Calculations on the oxygen–zirconium complex (O_i–Zr_Si) in alpha-quartz SiO2 (net spin 1 μB at charge -1 and 0 μB at charge -2, in a metastable form at charge -1) with DD-r2SCAN (remark: such barriers missed their lab check, and real ones can be far lower) yield a ΔEb for electron capture, q = -1 (classical, from potential energy curves along the configuration coordinate) of 0.73 eV, an activation barrier for capture of an electron at charge -1, Marcus model of 0.72 eV and a Marcus barrier for hole capture in charge state -2 of 1.75 eV.
With r2SCAN, we obtain for an O atom (bonded to 2 Ga and 1 Zn; 3.27 Å from the defect) at interstitial H (charge +1; as a hydroxyl; nearest metals Zn at 2.4 Å, Zn at 2.4 Å, Zn at 2.5 Å, Zn at 2.5 Å and Zn at 2.7 Å) in amorphous Ga-Zn oxide (Ga:Zn = 1:5) (remark: not checked against measurements; a learned potential made the glass; without the cell's charged background, about 0.2 eV higher per unit of positive charge; with the core hole its sign may differ) an initial-state ΔBE(O 1s) vs. the O mean in the defect-free film of 0.10 eV and a change in the atom's initial-state O 1s binding energy on introducing the defect of 0.08 eV.
With optB88-vdW//rev-vdW-DF2, we obtain for the reaction Ru(dmpd)2* → Ru(CH3C(CH)CHC(CH2)CH3)(dmpd)* + H* on Ru(0001) precovered with 7.5 O per nm² (1.59 nm² cell, dmpd: 2,4-dimethylpentadienyl) (remark: the same calculation in rev-vdW-DF2 missed its lab check on clean surfaces' barriers) an activation energy (Ea) relative to the adsorbed reactant state of 0.52 eV and a transition-state destabilisation relative to the clean surface, both energies referenced to the gas (positive = less stable) of 0.33 eV.
Calculations on the phosphorus–nitrogen complex (P_Ge–N_O) in alpha-quartz GeO2 [P3121, #152] (charge 0, C1 symmetry, local vibrational mode: the 7th highest of 7, in a phonon gap) with r2SCAN yield a highest single-atom kinetic energy fraction of the mode among 3 O neighbors at 1.58 Å from the defect P atom of 0.24, a fraction of the mode's kinetic energy on an O atom 1.58 Å from the defect's P (2nd largest fraction among 3 such atoms) of 0.22, a KE(defect P)/KE(mode) of 0.17, a squared amplitude of the normalized mass-weighted eigenvector on a Ge atom close to the defect of 0.09, a KE(defect N)/KE(mode) of 0.06 and a kinetic energy distribution (KED) fraction for the 3rd most contributing of 3 O atoms located 1.58 Å from the defect P of 0.05.
With HSE06, we obtain for interstitial O in amorphous In-Ga-Zn oxide (In:Ga:Zn = 3:1:1) (at a site where it rests at charge 0 as a peroxide ion, with O bonded to Zn at 1.99 Å, In at 2.18 Å, and O bonded to In at 2.15 Å, In at 2.24 Å, In at 2.64 Å) (remark: a learned potential made the glass; not checked against measurements, and a related check on crystals missed; one site in one model; includes a lasting rearrangement of the glass) a charge-state transition level (0/2-) referenced to the VBM of 1.71 eV.
Calculations on substitutional boron on the oxygen site in bixbyite La2O3 (with the pure elements as reservoirs) with HSE06 (remark: an unsure finite-size correction; not checked against measurements) yield a midgap formation energy of 3.00 eV, an equilibrium charge state for a mid-gap Fermi level of 5 e and an energy of formation for net charge +5 with the electron chemical potential at the VBM of -9.36 eV.
Calculations on a surface O atom (bonded to Zr, and to Si of the adsorbate; 0.4 Å above the adsorbate-free surface's top heavy atom) beside the adsorbed product of the step O-H* + SiH2Cl2 → O-SiH2Cl* + HCl on hydroxylated monoclinic ZrO2 (-111) facet with 4.5 μ-OH groups per nm² (coverage 0.75 per nm²) with r2SCAN+rVV10 (remark: the product may have lower forms) yield a d_O-Zr of 2.05 angstrom and an oxygen–silicon bond distance to the adsorbate of 1.63 angstrom.
With r2SCAN, we obtain for O diffusion along the coincidence interface of Ir(111) with bcc Ta(110) (matched at 6:5 surface cells, rotated by 19.5°, Ta strained by 0.8% and -1.3%) (remark: this method missed its lab check; an idealized interface; metastable, as the host can rebuild around the defect; the defect probably lies lower away from the interface) an activation energy for diffusion along [-101] (including any defect formation energy) of 0.07 eV, an activation energy for diffusion along [1-21] (including any defect formation energy) of 3.63 eV, an activation energy in the easiest direction minus the bulk value of -2.79 eV and a Qgb − Qv + E_seg (minimum over directions, E_seg < 0 for segregation) of -5.76 eV.
Calculations on the hydrogen–hydrogen complex (H_i–H_i) in zircon (ZrSiO4) (charge -1, spin 1/2, about C1 symmetry, nucleus: Zr with 8 O at 2.15 to 2.30 Å and 2 H at 2.29 to 2.46 Å, 3.63 Å from the atom with the most spin) with DD-PBE0 on HSE06 geometries (remark: not checked against measurements; this charge is never the stable one) yield a quadrupolar coupling constant of ⁹¹Zr of 24.4 MHz.
With PBEsol on HSE06 geometries, we obtain for Ag on Zn's site next to a vacancy of O in wurtzite ZnO [P63mc] (charge +2, spin 1/2, about Cs symmetry, nucleus: Zn with 4 O at 1.95 to 2.00 Å, 3.07 Å from the atom with the most spin, mean of 2 alike) (remark: the isotropic part lacks core polarization) an a_iso(⁶⁷Zn) of -4.87 MHz and an axial hyperfine parameter b(⁶⁷Zn) (where A∥ = a + 2b) of 1.29 MHz.
Calculations on MoO(CH3O)3Cl + CH3OH → MoO(CH3O)4 + HCl (gas-phase protonolysis) with PW6B95-D3(BJ)//ωB97X-D3(BJ) (remark: the same calculation in ωB97M-V missed its lab check on transition metals' reaction enthalpies) yield an enthalpy of reaction at 298 K of 28.9 kJ/mol.
With DD-RSH-CAM, we obtain for substitutional antimony on the indium site in InAlP2 [P-4m2, #115] an emission FWHM at room temperature for electron capture in charge state +2 of 0.31 eV.
Calculations on the reaction Pt(acac)2(g) + 3 HCHO(g) → Pt(s) + 3 C2H4(g) + 7 CO(g) + 4 H2(g) (acac: acetylacetonate) with r2SCAN+rVV10//rev-vdW-DF2 (remark: this method missed its lab check, putting depositions too far uphill) yield a reaction energy (electronic) of 7.77 eV, a Gibbs free energy of reaction at 200 °C and 1 bar partial pressure of each gas of -0.47 eV, a Gibbs free energy of reaction at 300 °C and 1 bar partial pressure of each gas of -1.92 eV and a Gibbs free energy of reaction at 400 °C and 1 bar partial pressure of each gas of -3.38 eV.
Calculations on the exchange reaction SiBr3CH3(g) + Al(CH3)3(g) → SiBr2(CH3)2(g) + Al(CH3)2Br(g) with PBE0-D3(BJ)//ωB97X-D3(BJ) (remark: not checked against measurements) yield an enthalpy of reaction at 298 K of -95.9 kJ/mol.
Calculations on interstitial H near the interfaces of ZrO2 on an interfacial SiO2 layer on Si(001) (0.4 Å into the amorphous ZrO2 from interface 2, the first interface of SiO2 with ZrO2, bonded to 1 O at charge +1, bonded to 2 Zr at charge -1, Fermi level at the VBM of Si, against H2 molecules) with HISS (remark: one site in one model; includes a wider rearrangement of the stack; not checked against measurements) yield a ΔHf (q = +1) of -0.77 eV.
Calculations on W on Ga's site in InGaZnO4 [P2/m] (Ga and Zn ordered in rows, charge +1, spin 1, about Cs symmetry, nucleus: O with 1 Ga at 1.92 Å, 1 W at 1.93 Å and 1 Zn at 2.04 Å, 1.93 Å from the atom with the most spin, mean of 2 alike) with DD-PBE0 on HSE06 geometries yield an isotropic hyperfine parameter a for ¹⁷O of -1.52 MHz, a uniaxial hyperfine constant b of the oxygen-17 nucleus (A∥ = a + 2b) of -5.72 MHz, a ¹⁷O quadrupolar coupling constant CQ of 5.48 MHz and a site spin magnetisation (Voronoi-cell integration) of 0.088 electrons.